DFT (LDA) gives BaSrZnSi (R3m) (using the BaSrZnAl cell parameters) a calculated bandgap energy of 0.00 eV.
r2SCAN+D3(BJ)-ATM predicts that TiMoCu₂ (Imm2) has a volume per atom of 13.6 Å^3/atom.
SCAN+rVV10 predicts that LiInSi₂O₆ (C222) has a CBM effective mass of 0.57 mₑ.
PET-MAD-S 1.6 (machine-learned potential) gives LaZnGa₂Al₄ (P4/mmm) (remark: without LO-TO splitting) a highest optical phonon frequency at Γ of 342 cm-1.